{"compound": "Zn₅Cd₃S₅Se₃", "space_group": "Pm, monoclinic", "system": "substitutional bismuth on the selenium site (next to 3 Cd and 1 Zn), substitution level 1/6", "method": "r²SCAN+rVV10", "remark": "doubtful: the moment doesn't fit the electron count, so bands are partly filled on this k-mesh", "M_tot per cell [μ_B]": 0.778, "largest on-site spin moment [μ_B]": 0.203}
{"compound": "GaIn₂As₃", "space_group": "Pm, monoclinic", "method": "SCAN+rVV10", "computed energy separation between the highest filled and lowest empty states [eV]": 0.000}
{"compound": "Mg2Cd3S5", "space_group": "R-3m", "system": "(11-20) surface, 7.5 Å film", "method": "GGA-PBEsol", "computed direct gap E_g,dir [eV]": 0.725}
{"compound": "In₈TeS₂Se₅", "system": "two-dimensional structure", "method": "GGA-PBEsol", "remark": "doubtful", "E_vac − E_VBM [eV]": 5.76}
{"compound": "CdZn5O6", "space_group": "C222", "system": "neutral O vacancy (next to 1 Cd and 3 Zn), 24-atom cell, from the pure elements", "method": "LDA", "remark": "doubtful: it includes the strain energy of another functional's geometry", "formation energy E_f [eV]": 4.17}
{"compound": "NaMgCuF6", "space_group": "P312", "system": "(11-20) surface, 10.3 Å film", "method": "r²SCAN+rVV10", "remark": "doubtful: the run may have ended in a false, metastable or unconverged electronic or spin state", "E_vac − E_VBM [eV]": 8.68}
{"compound": "ZnPdMg₃", "system": "film with its surfaces parallel to the (110) planes, around 9 Å in thickness, indices relative to the ordered structure's axes", "method": "HSE", "electron work function [eV]": 3.45}
{"compound": "Sn₃Pd₄Mg₂", "space_group": "C2/m, monoclinic", "method": "SevenNet-l3i5 (machine-learned potential)", "mean atomic volume [Å³/atom]": 18.9}
{"compound": "ZnNi₈Co₂", "space_group": "C2/m, monoclinic", "system": "(001)-oriented surface, d_slab = 10.6 Å", "method": "r²SCAN", "nearest-neighbor distance averaged over all atoms [Å]": 2.404, "film thickness measured between the outermost atomic centers [Å]": 10.01, "minimum distance between any two atoms [Å]": 2.345}
{"compound": "SnAl₂Te", "space_group": "I4̄2d, tetragonal", "method": "SevenNet-0 (machine-learned potential)", "Hill-averaged shear modulus G_H [GPa]": 11.83, "E_Hill [GPa]": 32.33, "elastic stiffness c11 [GPa]": 53.02, "elastic stiffness c12 [GPa]": 33.43, "elastic stiffness c13 [GPa]": 34.36, "elastic stiffness c33 [GPa]": 52.71}
{"compound": "Co₆TiSi₆", "space_group": "P6/mmm, hexagonal", "method": "GGA-PBEsol", "remark": "without LO-TO splitting", "maximum zone-center phonon frequency (no LO-TO splitting) [cm⁻¹]": 499}
{"compound": "ordered In₀.₅Ga₀.₅Sb", "space_group": "I4̄2d, tetragonal", "system": "(110)-oriented surface, d_slab = 6.7 Å", "method": "WC", "computed direct gap E_g,dir [eV]": 0.555, "measured": "bulk In0.5Ga0.5Sb (alloy, F-43m): band gap = 0.34 eV"}
{"compound": "AgYLaCa", "space_group": "P4mm, tetragonal", "method": "HSE", "computed band gap E_g [eV]": 0.00}
{"compound": "Zr₂HfS₃Se₃", "space_group": "R3, rhombohedral", "method": "r²SCAN+rVV10", "remark": "doubtful: it includes the strain energy of another functional's geometry", "formation energy [eV per atom]": -1.72}
{"compound": "MnFe6Al5", "space_group": "Cmmm", "method": "r²SCAN", "remark": "doubtful: it relaxed to a cell whose proportions differ from the given one's by over 8%", "formation energy [eV per atom]": -0.14}
{"compound": "alpha-PtO2", "space_group": "P-3m1", "method": "BEEF-vdW", "remark": "doubtful: it relaxed to a cell whose proportions differ from the given one's by over 8%", "mean atomic volume [Å³/atom]": 13.1}